Simulation summary

tetragonal lanthanum vanadate (I41/amd, #141) by DFT (r2SCAN) → electron effective mass 1.24 m_e
triclinic Mg3ZnGa2P2N8 (P1, #1) by DFT (PBEsol) → electron effective mass 0.31 m_e
Al4As3Sb (R3m), -1% uniaxial strain along [0001] by N12 → electron effective mass 0.33 m_e
monoclinic C2H8N2 (P21/c, #14), at 3 GPa by r2SCAN+D4 → electron effective mass 0.58 m_e
rhombohedral Cd3Mg2Se4Te (R3m, #160) by DFT (r2SCAN) → electron effective mass 0.15 m_e
triclinic C14H4Se12 (P-1, #2) by r2SCAN+D3(BJ) → electron effective mass 2.28 m_e
tetragonal KNaTl2Cl8 (I-4, #82) by PBEsol+D3(BJ) → electron effective mass 0.54 m_e
pyrochlore-type scandium disilicate, +2.25% shear, axes [001] and [110] by SCAN (remark: doubtful) → electron effective mass 1.92 m_e
BaCdO2 (P4/nmm) by DFT-LDA → electron effective mass 0.24 m_e
Zn3SeTe2 (I-4m2) by DFT (PBEsol) → electron effective mass 0.08 m_e
orthorhombic MgHF (Pmn21, #31) by vdW-DF-C09 → electron effective mass 0.67 m_e
tetragonal K2NaLaF6 (I4/m, #87) by DFT (r2SCAN) → electron effective mass 0.57 m_e
Cd2Sn3ZnO6 (P4mm) by r2SCAN+rVV10 → electron effective mass 0.35 m_e
rhombohedral PbZn6Te7 (R3m, #160) by DFT (PBEsol) → electron effective mass 0.86 m_e
rhombohedral SnPb3O6 (R3, #146) by hybrid DFT (HSE06) → electron effective mass 0.78 m_e
cristobalite-type germanium dioxide (P41212, #92), +2.4% biaxial strain parallel to (100) by DFT (PBEsol) → electron effective mass 0.46 m_e
Ga4AlBP6 (P3m1) by DFT (r2SCAN) → electron effective mass 0.23 m_e
orthorhombic Ba2Sr2Se3Te (Pmmm, #47) by DFT (PBEsol) (remark: doubtful) → electron effective mass 0.36 m_e
tetragonal Cs2IrF5 (P4/mmm, #123) by DFT (r2SCAN) (remark: doubtful) → electron effective mass 0.65 m_e
triclinic C20H16Br2 (P-1, #2) by DFT-LDA → electron effective mass 1.71 m_e
carbon dioxide-I, under uniaxial strain of -1.5% in the [110] direction by DFT-LDA → electron effective mass 1.61 m_e
wurtzite cadmium telluride by DFT-LDA → electron effective mass 0.06 m_e [experiment: CdTe (zincblende, F-43m): electron mass = 0.11 m_e (300 K)]
B2 strontium oxide by DFT (r2SCAN) → electron effective mass 0.51 m_e [experiment: SrO (Fm-3m): electron mass = 0.77 m_e (polaron, Hall mobility)]
tetragonal Cs2HfClBr5 (I4mm, #107) by DFT (r2SCAN) (remark: doubtful) → electron effective mass 1.59 m_e